{"formula": "dangling bond on an As atom bonded to two Ga and one Al, close to the interface of As-terminated GaAs(001) with Al2O3", "case": "1.0 Å into the GaAs from interface 2, the lower As-terminated (001) face of GaAs against Al2O3, total charge 0, reaction: As-H + H′2 → As-H′ + HH′", "xc": "HISS", "remark": "one path at one site in one model; more than one step, with one saddle converged; not checked against measurements", "energy at the top of the reaction barrier, taking the isolated uncharged passivated site plus H2 in vacuum as zero [eV]": 1.89}